{"compound": "CdSrRb2Sb2", "space_group": "P-4m2", "method": "HSE06", "electron band mass [m0]": 0.13}
{"compound": "Al4In2N3As3", "space_group": "Cm", "method": "MACE-MPA-0 (machine-learned potential)", "remark": "doubtful: it relaxed to a cell whose proportions differ from the given one's by over 8%", "E_f [eV/atom]": -0.49}